At the r2SCAN meta-GGA level, a neutral Re interstitial in MgAcReO6 (P312) (27-atom cell) shows a net spin magnetisation per cell of 1 Bohr magnetons and a maximum local spin moment of 1.213 Bohr magnetons. According to r2SCAN meta-GGA, yttrium at the lanthanum position in Ba2LaRuO6 (R-3) (1 out of 4) (remark: not the ground state) has a net spin magnetisation per cell of 12 Bohr magnetons and a maximum local spin moment of 1.822 Bohr magnetons. At the PBEsol+U level, a neutral Cl interstitial in KLiMnCl6 (P312) (27-atom cell) shows a net spin magnetisation per cell of 10 Bohr magnetons and a maximum local spin moment of 3.757 Bohr magnetons. At the r2SCAN meta-GGA level, Ti substituting for V (site 2 of 2) in HfV2MoO10 (Pmn21) (1 in 4) (remark: doubtful: the moment doesn't fit the electron count, so bands are partly filled on this k-mesh) shows a net spin magnetisation per cell of 0.578 Bohr magnetons and a maximum local spin moment of 0.156 Bohr magnetons. According to r2SCAN meta-GGA, a neutral lithium-on-iron antisite defect (site 3 of 3) in Li4NbFe3O12 (P2) (supercell size: 40 atoms) (remark: not the ground state) has a net spin magnetisation per cell of 15 Bohr magnetons and a maximum local spin moment of 2.386 Bohr magnetons. At the mTASK level, a neutral native lead interstitial in K2PbCr2O8 (R-3m) (supercell size: 26 atoms) shows a net spin magnetisation per cell of 2 Bohr magnetons and a maximum local spin moment of 1.110 Bohr magnetons. At the DFT-LDA level, gold at the platinum position in K3PtH5 (P4/mbm) (1 out of 4) shows a net spin magnetisation per cell of 0.950 Bohr magnetons and a maximum local spin moment of 0.068 Bohr magnetons. According to optB88-vdW, a neutral P vacancy (site 3 of 3) in InAl3P3As (Pmm2) (64-atom cell) has a net spin magnetisation per cell of 1 Bohr magnetons and a maximum local spin moment of 0.135 Bohr magnetons.